{"compound": "GaBSb2", "space_group": "P3m1", "system": "(11-20) surface, 7.9 Å film", "method": "MACE-MPA-0 (machine-learned potential)", "surface energy [J/m2]": 0.32}
{"compound": "Ge₂SeTe (010) surface", "space_group": "#8", "system": "8.1 Å thick film", "method": "PET-OMat-S (machine-learned potential)", "surface energy [J/m2]": 0.22}
{"compound": "W₅Mo₂ (100) surface", "space_group": "#69", "system": "6.3 Å thick film", "method": "GGA-PBEsol", "remark": "doubtful: the cells may differ in a second way, such as a distortion that only some of them made, so their differences needn't come from the stated change", "surface energy [J/m2]": 4.02}
{"compound": "cubic KBH₄ (001) surface", "space_group": "#216", "system": "10.0 Å thick film", "method": "MACE-MPA-0 (machine-learned potential)", "surface energy [J/m2]": 0.19}